[LAK on r2SCAN geometries] a-In–Ga–Zn–O with cation ratio In:Ga:Zn = 1:2:1, O atom (neighbours Zn at 1.91 Å (which has 4 O), Ga at 1.97 Å (4 O), Zn at 2.11 Å (5 O), In at 2.15 Å (6 O); 3.38 Å from the defect) at an O vacancy holding one H (charge 0; as H on metal; the missing O was bonded to 1 In, 1 Ga and 1 Zn; nearest metals Zn at 1.7 Å, Ga at 2.0 Å, In at 2.6 Å, Ga at 3.1 Å and Ga at 3.3 Å) (remark: not checked against measurements; a learned potential made the glass; it may ionize in a larger cell; this form is never the stable one in HSE06): isotropic ¹⁷O hyperfine coupling = -47.7 MHz, principal ¹⁷O hyperfine value (smallest in size) = -39.9 MHz, principal ¹⁷O hyperfine value (middle in size) = -40.1 MHz, principal ¹⁷O hyperfine value (largest in size) = -63.2 MHz
[r2SCAN] amorphous In-Ga-Zn oxide (In:Ga:Zn = 4:1:1), O atom (neighbours Zn at 1.83 Å (which has 3 O), In at 2.19 Å (6 O), In at 2.25 Å (5 O); 2.84 Å from the defect) at an O vacancy (charge +1; the missing O was bonded to 2 In, 1 Ga and 1 Zn; nearest metals Zn at 1.9 Å, Ga at 2.0 Å, In at 2.5 Å, In at 2.7 Å and Ga at 3.2 Å) (remark: not checked against measurements; a learned potential made the glass; the structure isn't a minimum in HSE06; this form is never the stable one in HSE06): isotropic ¹⁷O hyperfine coupling = -22.2 MHz, principal ¹⁷O hyperfine value (smallest in size) = -9.8 MHz, principal ¹⁷O hyperfine value (middle in size) = -10.5 MHz, principal ¹⁷O hyperfine value (largest in size) = -46.2 MHz
[LAK on r2SCAN geometries] low-density non-crystalline InGaZnO4 (mass density 5.24 g/cm³), O atom (neighbours Ga at 1.87 Å (which has 4 O), Ga at 1.87 Å (4 O), In at 2.20 Å (3 O); 3.92 Å from the defect) at an O vacancy holding one H (charge 0; as H on metal; the missing O was bonded to 1 In and 2 Zn; nearest metals Zn at 1.6 Å, Zn at 2.0 Å, In at 2.1 Å, Zn at 3.8 Å and In at 4.0 Å) (remark: not checked against measurements; a learned potential made the glass; it may ionize in a larger cell; this form is never the stable one in HSE06): isotropic ¹⁷O hyperfine coupling = -114 MHz, principal ¹⁷O hyperfine value (smallest in size) = -106 MHz, principal ¹⁷O hyperfine value (middle in size) = -107 MHz, principal ¹⁷O hyperfine value (largest in size) = -130 MHz
[r2SCAN] amorphous In-Ga oxide (In:Ga = 3:1), O atom (neighbours Ga at 1.85 Å (which has 3 O), In at 2.23 Å (5 O), In at 2.27 Å (6 O); 3.12 Å from the defect) at an O vacancy with one H 2.6 Å away (charge 0; as H on metal; the missing O was bonded to 2 In and 1 Ga; the metals nearest to the vacant site are Ga at 1.9 Å, In at 2.3 Å, In at 2.3 Å, Ga at 3.0 Å and In at 3.4 Å) (remark: not checked against measurements; a learned potential made the glass; this form is never the stable one in HSE06): isotropic ¹⁷O hyperfine coupling = -46.9 MHz, principal ¹⁷O hyperfine value (smallest in size) = -32.4 MHz, principal ¹⁷O hyperfine value (middle in size) = -32.8 MHz, principal ¹⁷O hyperfine value (largest in size) = -75.7 MHz
[r2SCAN] amorphous In-Ga-Zn oxide (In:Ga:Zn = 2:1:1), O atom (neighbours In at 2.16 Å (which has 6 O), In at 2.20 Å (4 O), In at 2.30 Å (6 O), In at 2.32 Å (6 O); 3.62 Å from the defect) at an O vacancy holding one H (charge 0; as H on metal; the missing O was bonded to 3 In and 1 Zn; nearest metals In at 2.0 Å, In at 2.1 Å, In at 2.4 Å, Zn at 2.5 Å and Zn at 3.5 Å) (remark: not checked against measurements; a learned potential made the glass; it may ionize in a larger cell; this form is never the stable one in HSE06): isotropic ¹⁷O hyperfine coupling = -71.3 MHz, principal ¹⁷O hyperfine value (smallest in size) = -61.4 MHz, principal ¹⁷O hyperfine value (middle in size) = -62.0 MHz, principal ¹⁷O hyperfine value (largest in size) = -90.6 MHz
[LAK on r2SCAN geometries] a-In–Ga–Zn–O with cation ratio In:Ga:Zn = 1:4:1, O atom (neighbours Ga at 1.83 Å (which has 4 O), Ga at 1.84 Å (3 O), In at 2.15 Å (5 O); 2.96 Å from the defect) at an O vacancy holding one H (charge 0; as H on metal; the missing O was bonded to 1 In and 2 Ga; nearest metals Ga at 1.7 Å, Ga at 1.9 Å, In at 2.4 Å, Ga at 3.4 Å and Zn at 3.5 Å) (remark: not checked against measurements; a learned potential made the glass; it may ionize in a larger cell; this form is never the stable one in HSE06): isotropic ¹⁷O hyperfine coupling = -68.4 MHz, principal ¹⁷O hyperfine value (smallest in size) = -59.6 MHz, principal ¹⁷O hyperfine value (middle in size) = -60.1 MHz, principal ¹⁷O hyperfine value (largest in size) = -85.6 MHz
[HSE06 on r2SCAN geometries] amorphous In-Ga-O with In:Ga = 1:1, O atom (neighbours Ga at 1.91 Å (which has 4 O), In at 2.05 Å (4 O), In at 2.19 Å (5 O); 3.4 Å from the defect) at an O vacancy with one H 3.4 Å away (charge 0; as H on metal; the missing O was bonded to 3 In and 1 Ga; the metals nearest to the vacant site are In at 1.6 Å, Ga at 2.2 Å, In at 2.3 Å, In at 3.3 Å and Ga at 3.6 Å) (remark: not checked against measurements; a learned potential made the glass; this form is never the stable one in HSE06): isotropic ¹⁷O hyperfine coupling = -36.6 MHz, principal ¹⁷O hyperfine value (smallest in size) = -25.1 MHz, principal ¹⁷O hyperfine value (middle in size) = -25.5 MHz, principal ¹⁷O hyperfine value (largest in size) = -59.3 MHz
[HSE06 on r2SCAN geometries] amorphous In-Zn-O with In:Zn = 2:1, O atom (neighbours In at 2.21 Å (which has 4 O), Zn at 2.22 Å (5 O), In at 2.33 Å (6 O), In at 2.33 Å (5 O); 2.26 Å from the defect) at an O vacancy with one H 3.1 Å away (charge 0; as H on metal; the missing O was bonded to 3 In and 1 Zn; the metals nearest to the vacant site are In at 1.8 Å, In at 2.2 Å, In at 2.2 Å, In at 3.4 Å and In at 3.5 Å) (remark: not checked against measurements; a learned potential made the glass; the structure isn't a minimum in HSE06; this form is never the stable one in HSE06): isotropic ¹⁷O hyperfine coupling = -55.3 MHz, principal ¹⁷O hyperfine value (smallest in size) = -41.5 MHz, principal ¹⁷O hyperfine value (middle in size) = -42.3 MHz, principal ¹⁷O hyperfine value (largest in size) = -82.1 MHz
[HSE06 on r2SCAN geometries] amorphous In-Ga-O with In:Ga = 1:5, O atom (neighbours Ga at 1.80 Å (which has 4 O), Ga at 1.86 Å (5 O), In at 2.14 Å (4 O); 3.3 Å from the defect) at an O vacancy with one H 2.8 Å away (charge 0; as H on metal; the missing O was bonded to 1 In and 2 Ga; the metals nearest to the vacant site are Ga at 2.1 Å, In at 2.2 Å, Ga at 2.6 Å, In at 2.8 Å and Ga at 3.2 Å) (remark: not checked against measurements; a learned potential made the glass; this form is never the stable one in HSE06): isotropic ¹⁷O hyperfine coupling = -112 MHz, principal ¹⁷O hyperfine value (smallest in size) = -98.0 MHz, principal ¹⁷O hyperfine value (middle in size) = -98.0 MHz, principal ¹⁷O hyperfine value (largest in size) = -139 MHz
[r2SCAN] amorphous Ga-Zn oxide (Ga:Zn = 5:1), O atom (neighbours Ga at 1.88 Å (which has 3 O), Ga at 1.91 Å (4 O), Ga at 2.04 Å (4 O); 2.8 Å from the defect) at an O vacancy holding one H (charge 0; as H on metal; the missing O was bonded to 2 Ga and 1 Zn; nearest metals Ga at 1.8 Å, Zn at 2.0 Å, Ga at 2.2 Å, Ga at 2.6 Å and Ga at 2.8 Å) (remark: not checked against measurements; a learned potential made the glass; it may ionize in a larger cell; this form is never the stable one in HSE06): isotropic ¹⁷O hyperfine coupling = -131 MHz, principal ¹⁷O hyperfine value (smallest in size) = -117 MHz, principal ¹⁷O hyperfine value (middle in size) = -117 MHz, principal ¹⁷O hyperfine value (largest in size) = -158 MHz
[LAK on r2SCAN geometries] a-In–Ga–Zn–O with cation ratio In:Ga:Zn = 5:1:6, O atom (neighbours Zn at 1.88 Å (which has 3 O), In at 2.04 Å (3 O), In at 2.15 Å (6 O); 2.84 Å from the defect) at an O vacancy holding one H (charge 0; as H on metal; the missing O was bonded to 1 In, 1 Ga and 1 Zn; nearest metals Ga at 2.0 Å, In at 2.1 Å, Zn at 2.5 Å, Zn at 3.3 Å and Zn at 3.7 Å) (remark: not checked against measurements; a learned potential made the glass; it may ionize in a larger cell; this form is never the stable one in HSE06): isotropic ¹⁷O hyperfine coupling = -23.0 MHz, principal ¹⁷O hyperfine value (smallest in size) = -12.4 MHz, principal ¹⁷O hyperfine value (middle in size) = -13.0 MHz, principal ¹⁷O hyperfine value (largest in size) = -43.4 MHz
[HSE06 on r2SCAN geometries] amorphous In-Zn-O with In:Zn = 1:5, O atom (neighbours Zn at 2.08 Å (which has 4 O), In at 2.08 Å (5 O), In at 2.15 Å (4 O), In at 2.25 Å (5 O); 3.57 Å from the defect) at an O vacancy holding one H (charge 0; as H on metal; the missing O was bonded to 1 In and 3 Zn; nearest metals Zn at 1.9 Å, Zn at 2.2 Å, Zn at 2.2 Å, In at 2.7 Å and Zn at 3.1 Å) (remark: not checked against measurements; a learned potential made the glass; it may ionize in a larger cell; this form is never the stable one in HSE06): isotropic ¹⁷O hyperfine coupling = -64.7 MHz, principal ¹⁷O hyperfine value (smallest in size) = -52.3 MHz, principal ¹⁷O hyperfine value (middle in size) = -52.7 MHz, principal ¹⁷O hyperfine value (largest in size) = -89.0 MHz